Formula & Symmetry & Theory & Result \\
\hline
Mg3Ga & I4/mmm & r2SCAN & density ρ 2.95 g cm⁻³; energy relative to the most stable decomposition products 48 meV atom⁻¹; cohesive energy per atom 2.07 eV/atom; electronic density of states at the Fermi level N(E_F) 0.33 per eV per atom \\
SnGeS₂ & R3m, #160 & r2SCAN & density ρ 3.85 g cm⁻³; energy relative to the most stable decomposition products 125 meV atom⁻¹; cohesive energy per atom 3.54 eV/atom \\
BaIn₃Sn & I4mm, #107 & r2SCAN & density ρ 6.40 g cm⁻³; energy relative to the most stable decomposition products 16 meV atom⁻¹; cohesive energy per atom 2.97 eV/atom; electronic density of states at the Fermi level N(E_F) 0.26 per eV per atom \\
LiZn₄GaO₆ & C222, #21 & r2SCAN & density ρ 5.26 g cm⁻³; energy relative to the most stable decomposition products 13 meV atom⁻¹; cohesive energy per atom 4.10 eV/atom \\